Calculated properties

Calculations on Sn2SiS4 [P21/c, #14] (+4.5% uniaxial strain along [010]) with rev-vdW-DF2 yield a unit cell dimension a of 8.129 Å, a b of 8.620 Å, a lattice parameter c of 11.06 Å, a ρ of 3.791 g/cm³, a mean nearest-neighbor separation of 2.300 Å and a smallest first-neighbour distance of tin of 2.696 Å. In the lab, unstrained Sn2SiS4 (monoclinic, P21/c) shows a density of 3.869 g/cm³ (X-ray density).